When the (010) surface of Cu5RuTi6 (space group Cmm2) (13.1-Å-thick slab) is calculated with DFT-HSE06 (remark: doubtful: it includes the strain energy of another functional's geometry), the surface energy σ is 1.80 J m-2.
We ran DFT-PBEsol on ZnAg2GeSe3Te (space group Amm2) and found that its volume is 25.6 Å3/atom.
When the (101) surface of SnPt4Sc5 (space group P4/mmm) (12.8-Å-thick slab) is calculated with DFT-HSE06 (remark: doubtful), the density of states within about 0.2 eV of the Fermi energy is 0.471 states/eV per atom.
When Nb5Cu (space group P2/m) is calculated with DFT (LDA), the density of states within about 0.4 eV of the Fermi energy is 1.038 states/eV per atom.
We ran HISS+SOC on an isolated sheet of ordered ZrSe1.5Te0.5 (space group Cc) (1-layer-thick film) and found that its calculated direct gap Eg,dir is 0.843 eV.
We ran DFT-HSE06 on the (010) surface of ZnCd2S2Te (space group Imm2) (8.4-Å-thick slab) and found that its IP is 5.58 eV.
We ran DFT-PBEsol on a neutral Mo vacancy in Zr2MoSi2 (space group P4/mbm) (30-atom cell, from the pure elements) and found that its formation energy E_f is 2.53 eV.
When a neutral native tin interstitial in Sn2CuAu (space group P1) (24-atom cell, chemical potentials of the pure elements) is calculated with WC (remark: doubtful: it includes the strain energy of another functional's geometry), the formation energy E_f is 0.98 eV.